Simulation summary

crystal & space group & system & theory & remark & result \\
\hline
TiW2AlCo8 & P3m1 & - & rev-vdW-DF2 & - & average DOS within approximately ±0.4 eV of the Fermi level 1.377 states/eV per atom; spin polarization P close to the Fermi level -4.41 %; largest local spin magnetic moment μ$_{spin}$ 0.598 μB \\
hexagonal ordered Ta$_{0.5}$Nb$_{0.5}$N & #174 & - & GGA-PBE & - & average DOS within approximately ±0.4 eV of the Fermi level 0.125 states/eV per atom \\
rhombohedral AgIn & #166 & - & GGA-PBEsol & - & average DOS within approximately ±0.4 eV of the Fermi level 0.354 states/eV per atom \\
tetragonal TaVO$_{4}$ & #109 & keeping the TaNbO$_{4}$ lattice & GGA-PBEsol & - & average DOS within approximately ±0.4 eV of the Fermi level 0.379 states/eV per atom; spin polarization P close to the Fermi level 88.96 %; largest local spin magnetic moment μ$_{spin}$ 1.726 μB \\
tetragonal Hf$_{4}$Zr$_{3}$C$_{3}$N$_{4}$ & #107 & +1% uniaxial deformation along [100] & GGA-PBE & - & average DOS within approximately ±0.4 eV of the Fermi level 0.239 states/eV per atom; elastic strain energy 1.480 meV/atom; uniaxial stress (+ tensile, − compressive) 4.084 GPa \\
trigonal NbSiC$_{2}$ & #156 & - & GGA-PBEsol & - & average DOS within approximately ±0.4 eV of the Fermi level 0.358 states/eV per atom \\
orthorhombic Ta$_{6}$NbC$_{7}$ & #71 & - & DFT-LDA & - & average DOS within approximately ±0.4 eV of the Fermi level 0.322 states/eV per atom \\
rhombohedral CeIr$_{3}$ & #166 & - & SCAN & doubtful: the average over energy may be far from the value at the Fermi level itself, and can even change the other way & average DOS within approximately ±0.4 eV of the Fermi level 1.177 states/eV per atom \\
trigonal Hf$_{2}$WMo$_{3}$N$_{6}$ & #156 & -2.25% (0001) biaxial strain, out-of-plane dimension fixed & SCAN & - & average DOS within approximately ±0.4 eV of the Fermi level 0.317 states/eV per atom \\
orthorhombic Hf$_{4}$CN$_{2}$ & #67 & at 5 GPa & r²SCAN & - & average DOS within approximately ±0.4 eV of the Fermi level 0.448 states/eV per atom \\
InNaO & P4/mmm & - & r²SCAN & - & average DOS within approximately ±0.4 eV of the Fermi level 0.226 states/eV per atom \\
monoclinic Ti$_{5}$MoN$_{6}$ & #12 & - & SCAN & - & average DOS within approximately ±0.4 eV of the Fermi level 0.429 states/eV per atom \\
tetragonal LaMn$_{4}$Al$_{8}$ & #139 & - & GGA-PBE & - & average DOS within approximately ±0.4 eV of the Fermi level 0.676 states/eV per atom; spin polarization P close to the Fermi level -18.42 %; largest local spin magnetic moment μ$_{spin}$ 2.225 μB \\
orthorhombic Ir$_{3}$O$_{8}$ & #65 & - & GGA-PBE & - & average DOS within approximately ±0.4 eV of the Fermi level 0.713 states/eV per atom \\
hexagonal CaZn$_{9}$Co$_{2}$ & #191 & - & GGA-PBE & - & average DOS within approximately ±0.4 eV of the Fermi level 0.565 states/eV per atom \\
tetragonal ZnCdCuO$_{3}$ & #99 & - & r²SCAN & - & average DOS within approximately ±0.4 eV of the Fermi level 0.272 states/eV per atom; spin polarization P close to the Fermi level -6.06 %; largest local spin magnetic moment μ$_{spin}$ 0.282 μB \\